* O vacancy in the near-interface region of amorphous SiO2 on a single MoS2 layer, 3.5 Å deep in the a-SiO2 layer measured from interface 2, bonded to 2 Si: r²SCAN+rVV10 (remark: one site in one model; one charge is only metastable; includes a wider rearrangement of the stack; not converged with the cell's size; the same calculation in HSE06 missed its lab check) thermodynamic charge transition level ε(+1/0) relative to the valence band maximum of monolayer MoS2 -0.28 eV